Sc2TiO5 [Cmcm], (110) surface / r2SCAN+rVV10 / semilocal ionisation energy: 6.70 eV / semilocal electron affinity: 3.07 eV
InAsS<sub>4</sub>(001) slab [I-4] / r2SCAN+rVV10 / semilocal ionisation energy: 6.61 eV / semilocal electron affinity: 4.48 eV
LuInO<sub>3</sub>(111) slab [Ibca] / r2SCAN+rVV10 / semilocal ionisation energy: 6.43 eV / semilocal electron affinity: 3.95 eV
InGeTe<sub>3</sub>(10-10) slab [P-31m], atoms: as cut / r2SCAN+rVV10 / semilocal ionisation energy: 4.97 eV / semilocal electron affinity: 4.24 eV